Task: estimate the r²SCAN result for tetragonal Al$_3$GaZn$_4$Sr$_2$ in P-4m2.
Answer: lightness in the CIE L*a*b* color space 80, redness (a*) -3, CIELAB b* 3 and chroma (C*$_{ab}$) 4

Q: What does r²SCAN+rVV10 give for triclinic C$_{13}$H$_{13}$ClCuN$_2$O$_3$ in P-1?
A: The average QTAIM charge of N is -1.32 e, the average QTAIM charge of H is 0.09 e, the average QTAIM charge of Cu is 1.14 e, the average QTAIM charge of C is 0.36 e, the average QTAIM charge of O is -1.22 e and the average QTAIM charge of Cl is -0.66 e.

Task: estimate the r²SCAN result for orthorhombic Ni$_{10}$ZrY in Pmmm.
Answer: ΔH$_f$ -0.28 eV per atom

Task: estimate the r²SCAN result for tetragonal Au$_6$Ag in P4/mmm.
Answer: average QTAIM charge of Ag 0.31 e and average QTAIM charge of Au -0.05 e